DFT results

subsurface interstitial Cl under the Ni/Si-terminated NiSi(010) surface (axes b < a < c, 1.7 Cl atoms/nm², most stable site 2.15 to 4.3 Å deep) was studied in rev-vdW-DF2 (remark: a host atom moved far off its site; metastable, as a structure with a displaced host atom lies over 1 eV lower), where its height of Cl above the clean surface's top atoms equals -3.38 Å, its distance from Cl to the nearest Ni equals 2.11 Å, its distance from Cl to the nearest Si equals 2.20 Å and its Bader charge of Cl equals -0.71 e.

Within rev-vdW-DF2, a single Cl-for-Si substitution in the terminating Co/Si plane of CoSi₂(110) (Cl shifts off the site during geometry optimization) (remark: metastable, as the impurity lies lower away from the site) is found to have a height of Cl above the clean surface's top atoms of 1.20 Å, a displacement of Cl from the lattice site of 1.27 Å, a distance from Cl to the nearest Co of 2.36 Å, a distance from Cl to the nearest Si of 2.87 Å, a Bader charge of Cl of -0.52 e and a largest displacement of a host atom of 0.17 Å.